Calculated properties

amorphous HfO2 with 6.7 OH per nm², inhibitor layer of 1-octanethiol (bound by OctSH + OH* → C8H17S* + H2O), 1.19 nm² cell, 0.8 molecules per nm²
functional: r2SCAN+rVV10
remark: one patch of a glass that a learned potential made
covered area fraction (van der Waals spheres): 0.46
largest opening diameter: 5.4 angstrom
mean height of the topmost atoms of the molecules above the surface: 2.3 angstrom